DFT results

When a C atom (in C12H10Co2O6; bonded to H, 2 C and 2 Co) of reacted dicobalt hexacarbonyl tert-butylacetylene (rearranged) on bare AlN(10-10) (coverage 0.59 per nm²) is calculated with PBEsol ΔSCF on r2SCAN+rVV10 geometries (remark: its lab check passed, but had no case like this; other products may be lower; less sure, as electrons probably drifted into a level that the hole pulls down), the C 1s BE (vs. E_vac of the adsorbate-free surface, one-point calibration to experiment) is 290.40 eV.
We ran r2SCAN ΔSCF on r2SCAN+rVV10 geometries on a C atom (bonded to H and 2 C, and to 2 Ta of the surface; C-C 1.45 to 1.50 Å, C-surface Ta 2.35 to 2.42 Å) of intact adsorbed pyridine on adsorbate-free Ta (110) facet (coverage 0.81 per nm²) (remark: its lab check passed, but had no case like this) and found that its EB(C 1s) (EF = 0, calibrated to one experimental line) is 284.52 eV.
We ran RPBE ΔSCF on r2SCAN+rVV10 geometries on a C atom (in C6H16NSi; bonded to 3 H and C; one of 4 alike) of reacted SiH3(NiPr2) (split into C6H16NSi (on Cu) and H (on Cu)) on adsorbate-free Cu (100) facet (coverage 0.99 per nm²) (remark: its lab check passed, but had no case like this; other products may be lower; the hole is probably overscreened in this small cell; a charge-transfer final state, so the main line may lie higher) and found that its EB(C 1s) (EF = 0, calibrated to one experimental line) is 285.10 eV.
When a C atom (bonded to 2 H and 2 C; 2.7 Å above the adsorbate-free surface's top heavy atom) of intact adsorbed Ru(EtCp)2 on structurally distorted (100)-oriented cubic TaN with a bare surface (coverage 0.65 per nm²) is calculated with RPBE ΔSCF on r2SCAN+rVV10 geometries (remark: its lab check passed, but had no case like this; the thin slab distorts; the surface is metastable, as it has a lower form; a lower magnetic state wasn't used; partly dissociated, with a bond stretched by over 18%; the slab is probably too thin, so it may be 0.4 eV off; a bond of the surface opens), the EB(C 1s) (EF = 0, calibrated to one experimental line) is 285.56 eV.
When a C atom (in a molecule with no bond to the surface; bonded to 3 C and Hf; one of 2 alike) of intact adsorbed Hf(MeCp)2Me(OMe) on hydroxylated α-Al₂O₃(0001) termination with 15.3 μ-OH/nm² (coverage 0.73 per nm²) is calculated with HSE06 ΔSCF on r2SCAN+rVV10 geometries (remark: its lab check passed, but had no case like this), the C 1s BE (vs. E_vac of the adsorbate-free surface, one-point calibration to experiment) is 289.23 eV.
When a C atom (bonded to 3 H and Si, and to Hf of the surface) of intact adsorbed SiMe4 on clean (001)-oriented monoclinic HfO₂ surface (coverage 0.95 per nm²) is calculated with HSE06 ΔSCF on r2SCAN+rVV10 geometries (remark: its lab check passed, but had no case like this; the surface is metastable, as it has a lower form), the C 1s BE (vs. E_vac of the adsorbate-free surface, one-point calibration to experiment) is 289.63 eV.
We ran PBEsol ΔSCF on r2SCAN+rVV10 geometries on a C atom (in C2H6N; bonded to 3 H and N) of reacted SiMe2(NMe2)2 (split into C4H10NSi (on Ti), 2 × H (on Ti) and C2H6N (on Ti)) on adsorbate-free Ti (0001) facet (coverage 0.84 per nm²) (remark: its lab check passed, but had no case like this; other products may be lower) and found that its EB(C 1s) (EF = 0, calibrated to one experimental line) is 285.61 eV.
When a C atom (bonded to O and Co; one of 2 alike) of intact adsorbed CoCp(CO)2 on clean MgO(100) (coverage 0.71 per nm²) is calculated with r2SCAN ΔSCF on r2SCAN+rVV10 geometries (remark: its lab check passed, but had no case like this; less sure, as electrons probably drifted into a level that the hole pulls down), the C 1s BE (vs. E_vac of the adsorbate-free surface, one-point calibration to experiment) is 292.50 eV.